[HSE06@PBE] Sn2Pt2S7Se (P3m1), (0001)-plane biaxial strain: -0.75% (remark: doubtful: the step to a band edge, which was taken from another method's bands, may not hold here): calculated direct gap E_g,dir = 1.966 eV
[PBE] Ga2AlP2As (I-4m2): calculated direct gap E_g,dir = 1.268 eV
[GW (G₀W₀@PBE)] vanadium cobalt silicide (VCoSi) (F-43m), +3% [001] uniaxial strain, lateral dimensions fixed: calculated direct gap E_g,dir = 1.621 eV
[PBEsol] SnSi2O6 (C2), -1% uniaxial strain along [001]: calculated direct gap E_g,dir = 3.506 eV
[PBE] lithium hafnium phosphide (Li5HfP3) (C2/c): calculated direct gap E_g,dir = 1.115 eV
[WC] CdHgPBr (Pmm2), under 4 GPa: calculated direct gap E_g,dir = 1.204 eV
[PBEsol0] TiSiO4 (Cmmm), lattice parameters set to SnSiO4 values: calculated direct gap E_g,dir = 3.313 eV
[HSE06@PBE] beta-PbF2: calculated direct gap E_g,dir = 5.794 eV [experimental value: band gap = 5.0 eV (cubic)]